* Nb1 S4 Ta1 (space group P3m1), superlattice with a 4 + 4 repeat: r2SCAN+D3(BJ) volume per atom 19.1 Å³ per atom
* Al1 Ga1 Hf2 In2 Ti2 (space group Pmm2), superlattice with a 2 + 2 repeat: PET-OMat-S (machine-learned potential) volume per atom 18.9 Å³ per atom
* Al2 Bi1 Ga1 O6 (space group R3), superlattice with a 2 + 2 repeat: HSE volume per atom 10.1 Å³ per atom
* Sb2 Tl1 (space group P6/mmm): GGA-PBEsol volume per atom 27.7 Å³ per atom
* MgHf2C (space group R-3m): PET-MAD-S 1.6 (machine-learned potential) volume per atom 17.9 Å³ per atom
* F6 Fe1 Na2 Zn1 (space group Amm2), superlattice with a 2 + 2 repeat: MACE-MPA-0 (machine-learned potential) volume per atom 12.5 Å³ per atom
* Hg3 S1 Se1 Te2 Zn1 (space group P3m1), superlattice with a 3 + 3 repeat: MACE-MPA-0+D3(BJ) (machine-learned potential) volume per atom 29.8 Å³ per atom
* Ti2W4MnCo (space group P-4m2), 1 + 1 superlattice: GGA-PBEsol volume per atom 14.3 Å³ per atom
* Pb2 S1 Se1 (space group P4/mmm), superlattice with a 1 + 1 repeat: DFT-LDA volume per atom 26.2 Å³ per atom
* A15 Cr3Rh (space group Pm-3n): r²SCAN volume per atom 12.1 Å³ per atom
* Ge1 Ni2 Si1 Y1 (space group Pma2), superlattice with a 2 + 2 repeat: GGA-PBEsol volume per atom 15.0 Å³ per atom
* Ba1 Nb1 O6 Ru1 Sr1 (space group F-43m), superlattice with a 1 + 1 repeat: r²SCAN volume per atom 13.0 Å³ per atom